Calculations on nitrogen substituting for oxygen together with added hydrogen near the amorphous Al2O3/amorphous InGaZn4O7 interface (a-InGaZn4O7 side of interface 1, d = 6.4 Å) with DFT-r2SCAN (remark: one site in one model; shallow levels aren't counted; includes a wider rearrangement of the stack; its depth differs with its charge) yield a stable charge with the Fermi level at the VBM of amorphous InGaZn4O7 of 4 e and a stable charge with the Fermi level at the CBM of amorphous InGaZn4O7 of 0.00 e.
With HISS, we obtain for O vacancy with added H near the amorphous HfO2/amorphous InGaZn4O7 interface (a-InGaZn4O7 side of interface 1, d = 2.7 Å) (remark: one site in one model; shallow levels aren't counted; the passivant doesn't stay bonded at the defect; includes a wider rearrangement of the stack) a stable charge with the Fermi level at the VBM of amorphous InGaZn4O7 of 3 e and a stable charge with the Fermi level at the CBM of amorphous InGaZn4O7 of 1 e.